Relaxed structures from a DFT study of the gas-phase ligand exchange Ta(N(CH3)2)5 + Si2H6 → TaH(N(CH3)2)4 + CH3N(CH3)SiH2SiH3

They can include metastable forms and fragments. Learned potentials proposed many of the starting structures.

The products' complex (10 C, 36 H, 5 N, 2 Si and 1 Ta atoms, singlet), relaxed in ωB97X-D3(BJ):
54
pbc="F F F"
Ta 0.257 0.283 -0.129
C 0.217 2.674 1.744
H 1.261 2.336 1.747
H 0.21 3.721 1.381
H -0.147 2.694 2.79
N -0.617 1.822 0.904
C -1.937 2.41 0.81
H -1.892 3.446 0.415
H -2.58 1.828 0.139
H -2.425 2.474 1.804
C 1.374 -0.141 2.823
H 0.322 -0.002 3.105
H 1.948 0.687 3.283
H 1.742 -1.079 3.283
N 1.527 -0.139 1.388
C 2.932 -0.155 1.014
H 3.056 -0.16 -0.078
H 3.443 -1.056 1.405
H 3.468 0.733 1.406
C 0.915 2.992 -1.475
H 1.769 3.607 -1.129
H 0.027 3.268 -0.899
H 0.731 3.255 -2.534
N 1.199 1.569 -1.348
C 2.293 1.224 -2.243
H 2.034 1.441 -3.297
H 3.197 1.816 -2
H 2.55 0.161 -2.17
C -0.566 -2.523 1.714
H 0.201 -2.999 1.093
H -1.296 -3.293 2.025
H -0.086 -2.126 2.615
N -1.225 -1.437 0.961
C -2.211 -0.771 1.836
H -2.8 -0.055 1.252
H -2.895 -1.508 2.295
H -1.702 -0.212 2.633
C 0.278 -1.177 -2.857
H -0.409 -2.004 -3.123
H 1.166 -1.27 -3.512
H -0.224 -0.228 -3.091
N 0.655 -1.22 -1.457
C 1.462 -2.393 -1.178
H 0.913 -3.337 -1.367
H 2.362 -2.411 -1.825
H 1.803 -2.398 -0.134
Si -3.345 -0.78 -1.771
H -3.977 0.306 -0.977
H -4.471 -1.605 -2.317
H -2.618 -0.223 -2.932
Si -2.116 -2.187 -0.402
H -1.229 -3.118 -1.13
H -3.113 -3.066 0.297
H -1.431 0.325 -0.787
